We ran r2SCAN+rVV10 on a C atom (in C9H24HfN3; bonded to 2 H, N and C; one of 3 alike) of the adsorbed product of the step Si-H* + Hf(NEtMe)4 → Si-Hf(NEtMe)3* + HNEtMe on (111) face of silicon whose topmost atoms each carry a single hydrogen atom (coverage 0.87 per nm²) (remark: the product may have lower forms) and found that its shortest C–H bond is 1.09 Å, its longest C–H bond is 1.10 Å, its bond length d(C-N) is 1.45 Å, its C-C bond distance is 1.53 Å and its vertical distance above the highest heavy atom of the adsorbate-free surface is 4.6 Å. We ran r2SCAN+rVV10 on a C atom (in C2H6N; bonded to 3 H and N; one of 2 alike) of reacted SiH(NMe2)3 (split into C4H13N2Si (on O) and C2H6N (on Si)) on surface of dried amorphous SiO2, with exposed Si atoms under strain and 1.4 free OH per square nanometre (coverage 0.69 per nm²) (remark: one small patch, and a learned potential made the glass; the surface is metastable, as it has a lower form; other products may be lower) and found that its shortest C–H bond is 1.09 Å, its longest C–H bond is 1.10 Å, its bond length d(C-N) is 1.45 Å and its vertical distance above the highest heavy atom of the adsorbate-free surface is 0.5 Å. We ran r2SCAN+rVV10 on a C atom (bonded to 3 H and N; one of 6 alike) of intact adsorbed SiH(NMe2)3 on uncovered (0001) face of ruthenium (coverage 0.99 per nm²) (remark: at best metastable, as a reacted form is lower) and found that its shortest C–H bond is 1.08 Å, its longest C–H bond is 1.10 Å, its bond length d(C-N) is 1.49 Å and its vertical distance above the highest heavy atom of the adsorbate-free surface is 3.0 Å. We ran r2SCAN+rVV10 on a C atom (in C8H24N4Ta; bonded to 3 H and N; one of 7 alike) of reacted Ta(NMe2)5 (split into C8H24N4Ta (on Si and Ti) and C2H6N (on Ti)) on pristine C54 TiSi2(001) (coverage 0.64 per nm²) (remark: the thin slab distorts; the surface is metastable, as it has a lower form; other products may be lower) and found that its shortest C–H bond is 1.09 Å, its longest C–H bond is 1.10 Å, its bond length d(C-N) is 1.47 Å and its vertical distance above the highest heavy atom of the adsorbate-free surface is 3.0 Å. When a C atom (in C12H31N4W; bonded to 3 H and N; 0.9 Å above the adsorbate-free surface's top heavy atom) of reacted W(NtBu)2(NMe2)2 (turned into C12H31N4W (with H from the slab, on O)) on OH-terminated amorphous Al2O3 (7.2 OH nm⁻²) (coverage 0.45 per nm²) is calculated with r2SCAN+rVV10 (remark: one small patch, and a learned potential made the glass; the surface is metastable, as it has a lower form; other products may be lower), the shortest C–H bond is 1.09 Å, the longest C–H bond is 1.10 Å and the bond length d(C-N) is 1.47 Å. When a C atom (in C5H15N2Si; bonded to 3 H and N; C-N 1.47 Å; one of 2 alike) of reacted SiMe2(NMe2)2 (split into C5H15N2Si (on Mo) and CH3 (on Mo)) on uncovered (110) face of molybdenum (coverage 0.89 per nm²) is calculated with r2SCAN+rVV10 (remark: other products may be lower), the shortest C–H bond is 1.09 Å, the longest C–H bond is 1.10 Å and the vertical distance above the highest heavy atom of the adsorbate-free surface is 3.0 Å. When a C atom (in C7H11HfN; bonded to 3 H and N; one of 2 alike) of the adsorbed product of the step O-H* + O-Hf(C5H5)(NMe2)2* → (O)2Hf(C5H5)(NMe2)* + HNMe2 (earlier: HfCp(NMe2)3 binds at O-H and loses NMe2 as HNMe2) on hydroxylated m-HfO2(-111) slab with 2.3 singly coordinated and 2.3 bridge-bonded OH groups per nm² of surface (coverage 0.76 per nm²) is calculated with r2SCAN+rVV10 (remark: the product may have lower forms), the shortest C–H bond is 1.09 Å, the longest C–H bond is 1.10 Å, the bond length d(C-N) is 1.47 Å and the vertical distance above the highest heavy atom of the adsorbate-free surface is 1.5 Å. We ran r2SCAN+rVV10 on a C atom (in CH3; bonded to 3 H, and to 2 Ru and Al of the surface) of reacted ZnMe2 (split into CH3Zn (on Ru) and CH3 (on Al and Ru)) on bare RuAl(110) (coverage 1.00 per nm²) (remark: other products may be lower) and found that its shortest C–H bond is 1.10 Å, its longest C–H bond is 1.13 Å, its d(C–Ru_surf) is 2.27 Å, its d(C–Al_surf) is 2.32 Å and its vertical distance above the highest heavy atom of the adsorbate-free surface is 1.7 Å. When a C atom (in CH3Al; bonded to 3 H and Al) of the adsorbed product of the step AlMe2* → AlMe* + Me* (earlier: AlMe3 monomer dissociates at its bond to Me) on bare amorphous InGaZnO4 (coverage 0.86 per nm²) is calculated with r2SCAN+rVV10 (remark: one small patch, and a learned potential made the glass; the product may have lower forms), the shortest C–H bond is 1.09 Å, the longest C–H bond is 1.10 Å, the bond length d(C-Al) is 1.94 Å and the vertical distance above the highest heavy atom of the adsorbate-free surface is 1.0 Å. We ran r2SCAN+rVV10 on a C atom (in C4H10Al; bonded to 3 H and C; one of 2 alike) of reacted AlEt3 (split into C4H10Al (on Ir and O) and C2H5 (on O)) on Ir(111)-(2×2) with 0.25 ML of O in fcc sites (coverage 0.98 per nm²) (remark: other products may be lower) and found that its shortest C–H bond is 1.09 Å, its longest C–H bond is 1.10 Å, its C-C bond distance is 1.53 Å and its vertical distance above the highest heavy atom of the adsorbate-free surface is 2.5 Å.